{"formula": "Mo(110) with a terrace F coverage of 8.0 nm⁻²", "case": "etch step *MoF4 + *F → MoF5(g) (the Mo is an adatom, and takes F from the terrace), 1.12 nm² surface cell", "xc": "r2SCAN+rVV10", "remark": "not checked against measurements; the open-shell product is less sure", "net reaction energy after product desorption [eV]": 4.58, "product desorption energy, starting from its lowest-energy adsorption mode found [eV]": 4.07}
{"formula": "reaction Ru(CH3)(Cp)* → Ru(CH3)* + (Cp)* on Ru(0001)", "xc": "rev-vdW-DF2", "remark": "this method puts whole depositions too far uphill", "reaction energy E_rxn, non-interacting separate adsorbates [eV]": -0.43}
{"formula": "the reaction H2O2* → 2 OH* on Ir(111)", "xc": "rev-vdW-DF2", "remark": "not checked against measurements", "reaction energy E_rxn, non-interacting separate adsorbates [eV]": -2.38}
{"formula": "the reaction AlH2(acac)* → AlH2* + acac* on Rh(111)", "case": "acac: acetylacetonate", "xc": "optB88-vdW//rev-vdW-DF2", "remark": "this method puts whole depositions too far uphill; a bond is so stretched that an adsorbate may be little more than its pieces", "reaction energy E_rxn, non-interacting separate adsorbates [eV]": 0.57}
{"formula": "SiO2 with an amorphous structure", "case": "reaction Si-O + H2S → Si-SH + H-O of one molecule with one Si-O bond, attack at the Si of one SiO4 unit, 1.62 Å bond taken as typical, leaving O shared by 2 Si with a bridging angle of 142°", "xc": "r2SCAN+rVV10", "remark": "this method missed its lab check on reaction energies; a learned potential made the glass", "ΔE_rxn (vs. free molecule + empty glass, negative = favourable) [eV]": 1.47}
{"formula": "Si(100)-(2×1), with one H on each dimer atom", "case": "reaction Si-H* + HfCl4 → Si-HfCl3* + HCl, 1.18 nm² cell", "xc": "ωB97M-V//r2SCAN+rVV10", "remark": "not checked against measurements", "reaction energy with the products still adsorbed, referenced to the separated reactants [eV]": 0.99, "ΔE, separated reactants → separated products [eV]": 1.38, "reaction energy for desorption of the gaseous product [eV]": 0.39}
{"formula": "reaction Al(dmap)(CH3)* → Al(CH3)* + dmap* on Cu(111)", "case": "dmap: 1-dimethylamino-2-propoxide", "xc": "RPBE//rev-vdW-DF2", "remark": "this method puts whole depositions too far uphill", "reaction energy E_rxn, non-interacting separate adsorbates [eV]": 1.33}